With HSE06 on r²SCAN geometries, we obtain for an O atom (neighbours Ga at 1.85 Å (which has 4 O), Ga at 1.93 Å (5 O), Zn at 2.12 Å (4 O), In at 2.25 Å (6 O); 3.6 Å from the defect) at an O vacancy (charge 0; the missing O was bonded to 2 In and 1 Ga; nearest metals In at 1.7 Å, In at 1.8 Å, Ga at 2.2 Å, Ga at 2.9 Å and In at 3.4 Å) in low-density a-InGaZnO₄ (ρ = 5.24 g/cm³) (remark: such values missed their lab check; a learned potential made the glass; the sign means little, as η is near 1) a nuclear quadrupole coupling constant C_Q of ¹⁷O of 3.02 MHz and an asymmetry parameter of the nuclear quadrupole interaction of 0.97.

With r²SCAN+rVV10 on rescaled r²SCAN geometries, we obtain for an Iᵢ center in iridium (Fm3̄m, no. 225) (most stable site, I next to 6 Ir, I taken from I2 gas) (remark: not checked against measurements; the small cell strains the interstitial, raising its energy) a heat of solution without zero-point correction of 12.72 eV and a solution energy E_sol with r²SCAN ZPE of 12.77 eV.

With a collision-limit estimate on ωB97M(2)//PBE0-D3(BJ), we obtain for the gas-phase reaction BH3(NMe3) → BH3 + NMe3 (remark: not checked against measurements) an upper-bound log10 k(p→∞) at 200 °C, with k in s⁻¹ of 1.0, an upper-bound log10 k(p→∞) at 300 °C, with k in s⁻¹ of 4.0 and an upper-bound log10 k(p→∞) at 400 °C, with k in s⁻¹ of 6.1.

Calculations on O-deficient site (V_O) with 2 H added, close to the a-Al₂O₃/a-InGaZnO₄ interface (2.0 Å into the amorphous Al2O3 from interface 1) with r²SCAN (remark: one site in one model; one charge is only metastable; the passivant doesn't stay bonded at the defect; includes a wider rearrangement of the stack; an unsure charge correction; its depth differs with its charge; the same calculation in HSE06 missed its lab check) yield a +4/+2 trap level above the valence band edge of amorphous InGaZnO₄ of 1.69 eV.

With r²SCAN+rVV10, we obtain for an otherwise bare RuAl(110) slab with adsorbed methanol (coverage 1.00 per nm², intact) (remark: this method missed its lab check) a ΔE_ads (negative means binding) of -0.82 eV.

With HSE06 on r²SCAN geometries, we obtain for a Ga atom (bonded to 4 O; 3.62 Å from the defect) at an O vacancy (charge 0; the missing O was bonded to 1 In and 3 Zn; nearest metals Zn at 1.5 Å, Zn at 1.6 Å, In at 2.0 Å, Zn at 3.1 Å and Ga at 3.6 Å) in amorphous 2:1:2 indium-gallium-zinc oxide (remark: such values missed their lab check; a learned potential made the glass) a ⁷¹Ga C_Q of -12.0 MHz.

Calculations on anatase-type TiO₂ doped with 1 Ti-site Al and 1 O-site F per 8 formula units (lowest arrangement found, stress-free, space group Cm, the ideal anatase cell's axes a ≤ b) with DFT-LDA (remark: not checked against measurements; includes local shifts around the defects) yield a mean Ti polar displacement along the a axis of 0.017 angstrom, an average polar displacement of Ti along b of 0.000 angstrom, a mean Ti polar displacement ⟨uc⟩ of 0.045 angstrom and an ionic dipole moment per unit volume from formal charges of 7.1 μC/cm².

Calculations on an ordered monolayer of the alkyne C8H6 (R-C≡CH → RCC* + ½ H2, R = phenyl) on bare W(110) (4.04 molecules per nm², 2 per cell) with r²SCAN+rVV10 on rev-vdW-DF2 geometries (remark: this kind of calculation missed its lab check; such changes were mostly too negative) yield a Φ_coated − Φ_uncoated of -1.16 eV.

Calculations on the reaction N-H* + HfCl4 → N-HfCl3* + HCl at a full inhibitor layer of pivalic acid (bound by tBuCOOH + NH2* → C5H9O2* + NH3; 3.4 per nm²), less one molecule per cell, on non-crystalline Si₃N₄ with 4.3 surface NH₂ and 4.3 surface NH per square nanometer (1.16 nm² cell) with optB88-vdW//r²SCAN+rVV10 (remark: not checked against measurements; from a constrained structure, not a true saddle; its edge-sharing tetrahedra may be unusually reactive; one patch of a glass that a learned potential made; the slab has a lower form; the true top may be higher) yield a transition-state level, with the zero of energy at the separated reactants of 0.51 eV, an energy barrier with respect to the adsorbed state of 1.86 eV and an ETS(inhibited) − ETS(uninhibited), each at its best site of 1.74 eV.

Calculations on one NO molecule in Si₃₆N₂₂C₂₈H₅₄ model of a-SiCN:H at 39 at% H (at one cell's lowest site, centred 2.8 Å from the nearest atom of the undisturbed glass, closest contact N to H 2.51 Å, at rest) with r²SCAN+rVV10 (remark: the glass is a bond-switching model; the search can miss sites where the gas takes an electron or reacts) yield a QTAIM charge of the molecule of -0.05 e, a spin moment on the molecule normalized to the free-molecule value of 0.97, an intramolecular bond distance of 1.167 angstrom, a largest single-atom displacement of the glass network of 0.07 angstrom and a glass strain energy of 0.00 eV.

With transition-state theory on rev-vdW-DF2//r²SCAN+rVV10 (no better than guessing on published processes), we obtain for the initial uptake of tricarbonyl(2,3-dimethylbutadiene)ruthenium after the inhibitor 3-hexyne (100 Pa; a layer with a one-molecule gap in each cell wherever it stays) on pristine Ru(0001) compared with an amorphous Si₃N₄ surface carrying 4.3 NH₂ and 4.3 NH groups per nm² (precursor at 10 Pa) (remark: this method missed its lab check on sticking probabilities; first steps on ideal surfaces, not a film's selectivity; one patch of a glass that a learned potential made; the slab has a lower form; this approach missed its lab check on selectivity; uptake on Ru(0001) is rough) a log10 of the ratio of the uptake rate on Ru(0001) to that on Si₃N₄ at 150 °C of -1.4, a log10 of the ratio of the uptake rate on Ru(0001) to that on Si₃N₄ at 250 °C of -1.6 and a log10 of the ratio of the uptake rate on Ru(0001) to that on Si₃N₄ at 350 °C of -1.7.

Calculations on the F_O–Cu_Zn complex in wurtzite zinc(II) oxide (in its lowest form at each charge) with r²SCAN (remark: not checked against measurements) yield a relaxation volume (charge state +1, electron reservoir at the VBM) of 5.7 Å3, a defect relaxation volume in charge state +1 at EF = E_CBM of 7.4 Å3, a change in formation energy per unit tensile biaxial strain in the (001) plane for charge state +1 with the Fermi level at the valence band maximum of -107 meV/%, a strain sensitivity of the defect formation energy under [100] uniaxial tensile stress, signed minimum over orientations (q = +1, Fermi level at VBM) of -39 meV/% and a max ∂E_form/∂ε for [100] uniaxial stress, tension positive, maximum taken over orientations, charge state q = +1, εF = VBM of -23 meV/%.

Calculations on Zn-doped wurtzite BeO with Zn on 50% of cation sites (stress-free, one quasi-random Be24Zn24O48 cell) with GGA-PBEsol (remark: not checked against measurements) yield a c-axis longitudinal acoustic velocity with piezoelectric stiffening of 7.91 km/s.

With r²SCAN, we obtain for an unsupported Ø 0.96 nm nanowire with [001] axial orientation, made of copper dialuminide (I4/mcm, no. 140) (24 atoms per repeat, as Al16Cu8, 300 K, current along the wire) (remark: not checked against measurements; partly reconstructed from the ideal cut; very sensitive to the Fermi level) a ballistic conductance of 5.35 G₀, a ballistic conductance per unit area of 0.577 ×10¹⁵ S/m², a conductance per unit cross section relative to bulk in the ballistic limit of 0.517 and a σ/σ_bulk in the constant relaxation time approximation with τ = τ_bulk of 0.318.

With ωB97M-V//r²SCAN+rVV10, we obtain for gaseous InF2(CH3) (remark: only r2SCAN+rVV10 has a lab check's verdict) a ΔE_dimerization per dimer (negative if bound) of -2.13 eV.

Calculations on a single gas-phase pair of neutral Ru and Xe atoms (lowest electronic state found, relative to the separate atoms) with scalar-relativistic r²SCAN (remark: not checked against measurements) yield an interaction potential at an internuclear distance of 2.4 Å of 0.804 eV, an interaction potential at an internuclear distance of 2.6 Å of 0.385 eV, an interaction potential at an internuclear distance of 2.8 Å of 0.125 eV, an interaction potential at an internuclear distance of 3 Å of 0.017 eV and an interaction potential at an internuclear distance of 3.25 Å of -0.029 eV.